First-principles data

Crystal & Case & Functional & Remark & Stable charge state q at E_F = E_V (4H-SiC) [e] & Lowest-formation-energy charge state at the 4H-SiC conduction band minimum [e] \\
\hline
interstitial O near the interface of SiO2 on 4H-SiC(11-20) & 0.4 Å into the amorphous SiO2 from interface 2, bonded to 1 C + 2 Si at charge 0, bonded to 2 Si at charge -2 & HSE06 & one site in one model; shallow levels aren't counted; its rebonding leaves an atom further out short of a bond; its depth differs with its charge & 0.00 & -2 \\